DFT results

Crystal & Space group & Case & Method & Remark & Result \\
\hline
MnB & Cmcm & (100) surface, 8.7 Å film & HSE06 & doubtful: it includes the strain energy of another functional's geometry & surface energy σ 2.63 J m-2 \\
Sc4FeZn3 & P4/mmm & - & PBEsol & - & second-order elastic constant C$_{33}$ 114.2 GPa; second-order elastic constant C$_{44}$ 61.14 GPa; ν$_{VRH}$ 0.296; longitudinal acoustic velocity (polycrystalline average) 5.357 km/s; isotropic aggregate V$_S$ 2.884 km/s; Debye characteristic temperature from elastic data 372.2 K \\
Zr2Si & I4/mmm & (100) surface, 7.7 Å film & r²SCAN & - & surface energy σ 1.94 J m-2 \\
VMoRu6 & Amm2 & - & HSE06 & - & calculated bandgap 0.00 eV \\
AlCu$_5$Pt$_6$(010) & Cmmm, #65 & film thickness 17.6 Å & r²SCAN & - & avg. NN distance r$_{NN}$ 2.588 angstrom; film thickness measured between the outermost atomic centers 15.95 angstrom; min. internuclear distance 2.543 angstrom \\
BaRhBiO6 & P312 & neutral O interstitial, 27-atom cell & r²SCAN & - & maximum atomic displacement in the host lattice 0.657 angstrom \\
AuCu$_2$Zn(100) & I$\bar{4}$m2, #119 & film thickness 5.6 Å & HSEsol & - & calculated bandgap 0.00 eV \\
Ni$_5$Si & - & (010) surface slab, ca. 11 Å thick, outermost nickel exchanged for platinum & r²SCAN & - & net magnetic moment μ 0.27 μB per atom \\